r2SCAN+rVV10 with HSE06 band edges predicts that a P-1 HZO(001) [baddeleyite (001)]/Pmc2<sub>1</sub> AlGaN<sub>2</sub>(100) [wurtzite (11-20)] heterostructure has a band offset VBM(HfZrO<sub>4</sub>) − VBM(AlGaN<sub>2</sub>) of -1.08 eV and a band offset CBM(HfZrO<sub>4</sub>) − CBM(AlGaN<sub>2</sub>) of -0.102 eV.